Calculated properties

1. YLuAl₂O₆ (yttrium lutetium aluminum oxide) (P-3m1): DFT (LDA) calculated band-gap energy 3.8 eV